Simulation summary

| Compound | Symmetry | Case | Theory | Reflectivity difference ΔR between polarisations at λ = 950 nm [points] | Average C_abs/V of a small sphere in water (λ = 400–700 nm) [μm² per μm³] | Average C_abs/V of a small sphere in water (λ = 700–1350 nm) [μm² per μm³] | Average interband ε_2 from 800 to 2500 nm |
|---|---|---|---|---|---|---|---|
| silver copper gallium oxide Ag9Cu8Ga21O36 | P-3m1 | wavelength: 950, thickness: 10 | DFT-PBEsol | 31 | 4.2 | 28.0 | 7.6 |